Simulation summary

[a learned potential] a-AlSiTaON (16.9 at.% Al, 14.7 at.% Si, 5.1 at.% Ta, 55.1 at.% O and 8.2 at.% N): density = 3.493 g/cm³, number density = 75.336 atoms/nm³, mean coordination of the cations = 4.288